First-principles data

| Formula | Case | Method | Remark | Result |
|---|---|---|---|---|
| I in place of one Ru atom 4.3 Å below the Al-terminated RuAl(100) surface | - | rev-vdW-DF2 | this method missed its lab check on pure metals | energy to replace one ruthenium atom with iodine, referred to gaseous HI less half a molecule of H2 and to solid ruthenium 3.66 eV |
| Ti in place of one Ni atom 0.5 Å below the Ni/Si-terminated NiSi(111) surface | axes b < a < c, Ti relaxes off the site | rev-vdW-DF2 | this method missed its lab check on pure metals; a host atom moved far off its site; metastable, as a structure with a displaced host atom lies lower | Ti-on-Ni substitutional formation energy E_form with chemical potentials from the elemental solids (Ni ferromagnetic) 0.26 eV; E_segr from a like site at 4.0 Å depth to this site (negative if exothermic) -0.86 eV |
| Ta-site Hf in amorphous Ta2N | site average | PBEsol on r2SCAN geometries | not checked against measurements; a learned potential made the glass | substitutional defect formation energy (bulk Hf and bulk Ta reservoirs) -0.53 eV |
| substitutional As at a lattice site 2.2 Å below the stepped Rh(211) surface | - | BEEF-vdW on rescaled rev-vdW-DF2 geometries | the same calculation in rev-vdW-DF2 missed its lab check on pure metals | E_subst for As replacing Rh, with μ(As) = E(AsH3, gas) − (3/2)E(H2, gas) and μ(Rh) = E(solid Rh) per atom -1.08 eV; E_segr from a like site at 4.5 Å depth to this site (negative if exothermic) -0.34 eV |